DFT results

* Pb2GeSiO6 [R-3]: HSE06 hybrid DFT computed band gap 3.7 eV